Computed values

With transition-state theory on ωB97M-V//r2SCAN+rVV10, we obtain for the reaction O-[C4H12NSi]* + Mo(NtBu)2(NMe2)2 → O-Mo(NtBu)2(NMe2)* + [C4H12NSi]NMe2 (Mo(NtBu)2(NMe2)2 = bis(tert-butylimido)bis(dimethylamido)molybdenum) at a full inhibitor layer of bis(dimethylamino)dimethylsilane (bound by SiMe2(NMe2)2 + H* → SiC4H12N* + C2H7N; 1.8 per nm²), less one molecule per cell, on a-Al<sub>2</sub>O<sub>3</sub> (7.2 OH/nm²) (1.11 nm² cell, gas at 10 Pa) (remark: not checked against measurements; an unconfirmed saddle; crowded by its periodic images; one patch of a glass that a learned potential made; other bonds change too; the slab has a lower form; with estimated vibrations) a log10 of the net rate per site in s⁻¹ at 150 °C, for this reaction in the absence of competing ones of -9.4, a log10 of the net rate per site in s⁻¹ at 250 °C, for this reaction in the absence of competing ones of -8.9 and a log10 of the net rate per site in s⁻¹ at 350 °C, for this reaction in the absence of competing ones of -8.7.
With r2SCAN+rVV10, we obtain for a C atom (bonded to 3 H and C; one of 3 alike) of intact adsorbed (2,4-dimethylpentadienyl)(ethylcyclopentadienyl)ruthenium on OH-terminated m-HfO<sub>2</sub>(-111) (terminal OH: 2.3 nm⁻², bridging OH: 2.3 nm⁻²) (coverage 0.76 per nm²) a shortest C–H bond of 1.09 Å, a maximum C–H bond length of 1.10 Å, a bond length d(C-C) of 1.50 Å and a vertical distance above the highest heavy atom of the adsorbate-free surface of 2.1 Å.
Calculations on the gas-phase dissociative ionization e⁻ + V(NEtMe)2 → V(NEtMe) + NEtMe⁺ (rearranged) + 2 e⁻ with B2GP-PLYP-D3(BJ)//ωB97X-D3(BJ) (remark: not checked against measurements) yield a 0 K thermochemical threshold energy of 8.50 eV.
With PBEsol + Landauer transport, we obtain for Si_Ni at the Σ7 (321)[-111] STGB in CsCl-type NiAl (3.26 solute atoms per nm²) (remark: the same calculation in r2SCAN missed its lab check on pure metals' clean boundaries; the solute changed the boundary's structure; may not be converged) a RA_doped − RA_clean of 0.179 fΩ m², a RA of 0.889 fΩ m², an average electron reflection coefficient of 48.3 % and a Landauer–Büttiker conductance per unit area of 0.5429 ×10¹⁵ S/m².